DFT results

According to DD-r²SCANH with spin-orbit coupling, trigonal InAlF6 (space group P312) has a computed band gap of 11.21 eV.

According to DFT-HSE06, cubic RaNbO3 (space group Pm-3m) has a volume per atom of 14.0 Å3/atom.

At the r²SCAN+U level, rhombohedral Cu6TiGeTa6O22 (space group R-3) shows a net spin moment of 0.00 μB per atom.

According to DFT-r2SCAN, the (110) tetragonal PbLa2S4 surface (space group I-42d) has a surface energy per unit area of 0.63 J/m2.

According to DFT-r2SCAN, monoclinic CuAu2NbTeSe3 (space group Cm) (temperature: 300) has a lattice thermal conductivity along the most conductive direction at room temperature (BTE, r2SCAN) of 1.47 W/mK, an isotopically pure average lattice thermal conductivity at room temperature (r2SCAN, BTE) of 1.43 W/mK, a r2SCAN BTE 4ph share of heat-carrying phonon scattering at room temperature of 18.5 %, a MFP below which phonons contribute 50% of κ_lat at room temperature (r²SCAN, BTE) of 107.5 nm, a κL along a at room temperature (BTE, r2SCAN) of 1.41 W/mK and a b-axis lattice thermal conductivity at room temperature from the Boltzmann transport equation with r2SCAN of 1.42 W/mK.

According to DFT-r2SCAN, cubic Cu3AsS3 (space group P2_13) has a modulus of elasticity in shear of 15 GPa and a tensile modulus of 41 GPa.

At the DFT-HSE06 level, trigonal AlSiAs (space group P3m1) (temperature: 300) shows a lattice thermal conductivity along the most conductive direction at room temperature from the Boltzmann transport equation with HSE06 of 69.71 W/mK, a mean lattice contribution to the thermal conductivity at room temperature with all elements monoisotopic (Boltzmann equation, HSE06) of 63.67 W/mK, a relative contribution of four-phonon processes to the scattering of heat-carrying modes at room temperature, from the Boltzmann transport equation with HSE06 of 8.6 %, a thermal-conductivity-weighted median phonon mean free path at room temperature from HSE06 BTE calculations of 402.7 nm, a κ_lat (a axis, 300 K, HSE06 BTE) of 69.71 W/mK and a lattice contribution to the thermal conductivity along b at room temperature (Boltzmann transport, HSE06 hybrid functional) of 69.71 W/mK.

According to Boltzmann equation in r²SCAN, ScNb3O6 (space group P-62m) (temperature: 300) has an average κL at room temperature (BTE, r2SCAN) of 32.03 W/mK, a lowest directional κL at room temperature (r2SCAN, phonon BTE) of 16.12 W/mK, a lattice thermal conductivity anisotropy ratio κ_max/κ_min at room temperature (BTE, r2SCAN) of 2.48, an average phonon broadening relative to mode frequency at room temperature from the BTE with the r2SCAN functional of 0.58 % and a relative coherence contribution to the lattice thermal conductivity at room temperature (BTE, r2SCAN) of 0.62 %.